lithium chromium sulfide (LiCrS2) (P-3m1)
functional: r2SCAN meta-GGA
Bader volume averaged over Li sites: 3.5 Å^3
Bader volume averaged over Cr sites: 9.5 Å^3
Bader volume averaged over S sites: 25.0 Å^3